Simulation summary

Calculations on LaScP (I4/mmm) with DFT-r2SCAN yield a DOS within ~0.2 eV of EF of 1.187 states/eV per atom.

Calculations on V₃Ru₂Fe₂ (R3̄m) with DFT-r2SCAN (remark: doubtful) yield a DOS within ~0.2 eV of EF of 0.954 states/eV per atom, a spin polarisation near the Fermi level of -6.00 % and a largest local magnetic moment (spin contribution) of 2.679 Bohr magnetons.

Calculations on the (100) surface of ZrTiGeSi3 (C2) (8.7 Å film) with DFT-PBEsol yield a DOS within ~0.2 eV of EF of 0.492 states/eV per atom.

With DFT-HSE06, we obtain for CaAuAl (P4/nmm) a DOS within ~0.2 eV of EF of 0.416 states/eV per atom.

Calculations on AuAsTe (Cm) with DFT-HSE06 yield a DOS within ~0.2 eV of EF of 0.247 states/eV per atom and an average vF of 7.659 10⁵ m/s.

Calculations on TaFe (Pm3̄m) with DFT-PBEsol yield a DOS within ~0.2 eV of EF of 0.773 states/eV per atom, an average vF of 4.551 10⁵ m/s, a spin polarisation near the Fermi level of 67.10 %, a largest local magnetic moment (spin contribution) of 1.066 Bohr magnetons, a magnetocrystalline anisotropy energy (MAE, easy axis positive) of 0.000 meV per atom and a magnetocrystalline anisotropy energy density (positive for an easy axis) of 0.000 MJ/m³.

With SG4, we obtain for the SrAg₂AlSe₄ (001) surface (I222) (thickness t = 11.7 Å) a DOS within ~0.2 eV of EF of 0.316 states/eV per atom.

Calculations on the (100) surface of LaAg2Si2 (I4/mmm) (6.4 Å film) with DFT (LDA) (remark: doubtful) yield a DOS within ~0.2 eV of EF of 0.520 states/eV per atom.

Calculations on the ordered CoSn₀.₅Ge₀.₅ (001) surface (P2₁/c) (thickness t = 13.4 Å) with DFT-HSE06 yield a DOS within ~0.2 eV of EF of 0.356 states/eV per atom.

With HISS, we obtain for the TaCo₂B₄ (001) surface (Immm) (thickness t = 18.5 Å) a DOS within ~0.2 eV of EF of 0.259 states/eV per atom.

With vdW-DF-C09, we obtain for the CoAg₃Cu₂ (100) surface (C2/m) (thickness t = 12.3 Å) a DOS within ~0.2 eV of EF of 0.875 states/eV per atom, a spin polarisation near the Fermi level of -67.51 % and a largest local magnetic moment (spin contribution) of 1.555 Bohr magnetons.

Calculations on the SrPt₂Zn₄ (100) surface (P4₂/mnm) (thickness t = 11.5 Å) with optB88-vdW yield a DOS within ~0.2 eV of EF of 0.323 states/eV per atom.

With DFT-HSE06, we obtain for VFeGa (I4mm) a DOS within ~0.2 eV of EF of 0.297 states/eV per atom and an average vF of 3.164 10⁵ m/s.

With OFR2, we obtain for the Sn₂HgBi₂ (001) surface (P1̄) (thickness t = 17.2 Å) a DOS within ~0.2 eV of EF of 0.468 states/eV per atom.

With DFT-r2SCAN, we obtain for the CaPdZnGa (112̄0) surface (R3m) (thickness t = 8.7 Å) a DOS within ~0.2 eV of EF of 0.625 states/eV per atom.

With DFT (LDA), we obtain for the (100) surface of MgAgZn2 (I-4m2) (8.2 Å film) a DOS within ~0.2 eV of EF of 0.320 states/eV per atom.

Calculations on the Au₃Ge₂ (100) surface (P1̄) (thickness t = 4.9 Å) with DFT-r2SCAN (remark: doubtful) yield a DOS within ~0.2 eV of EF of 0.373 states/eV per atom.

With BEEF-vdW, we obtain for the Pd₃Te₂ (100) surface (Cmcm) (thickness t = 7.8 Å) (remark: doubtful) a DOS within ~0.2 eV of EF of 0.533 states/eV per atom.

With DFT-r2SCAN, we obtain for a (110)-oriented film of Y₂CuGa (slab thickness of about 7 Å) a DOS within ~0.2 eV of EF of 0.622 states/eV per atom.

Calculations on Y₂Pt₂Sn (P4/mbm) with DFT-PBEsol yield a DOS within ~0.2 eV of EF of 0.498 states/eV per atom, a Hill shear modulus of 42.09 GPa, a Young's modulus E in the Hill approximation of 112.3 GPa, a single-crystal elastic constant C11 of 157.7 GPa, a single-crystal elastic constant C12 of 90.45 GPa and a single-crystal elastic constant C13 of 93.16 GPa.

Calculations on Pt₃Cu₄ (I4/mmm) with BEEF-vdW yield a DOS within ~0.2 eV of EF of 0.574 states/eV per atom.

With DFT-HSE06, we obtain for the Nb₄Mn₅Al (110) surface (P4/mmm) (thickness t = 4.3 Å) a DOS within ~0.2 eV of EF of 0.519 states/eV per atom, a spin polarisation near the Fermi level of -21.03 % and a largest local magnetic moment (spin contribution) of 3.465 Bohr magnetons.

With DFT-HSE06, we obtain for TlSe-type In₀.₅Ga₀.₅Se a DOS within ~0.2 eV of EF of 0.074 states/eV per atom.

With rVV10, we obtain for the NbPt₂ (110) surface (I4/mmm) (thickness t = 11.9 Å) a DOS within ~0.2 eV of EF of 0.576 states/eV per atom.